First-principles data

Compound  Case  Theory  Remark  Quadrupole coupling C_Q of ¹⁷O [MHz]
a-InGaZnO<sub>4</sub> obtained at a quenching rate of 270 K ps⁻¹  O atom (bonded to 1 In and 2 Ga; 3.43 Å from the defect) at an O vacancy (charge +2; the missing O was bonded to 2 In and 1 Ga; nearest metals In at 2.6 Å, In at 2.6 Å, Zn at 2.8 Å, In at 2.9 Å and Ga at 3.1 Å)  LAK on r2SCAN geometries  such values missed their lab check; a learned potential made the glass  4.35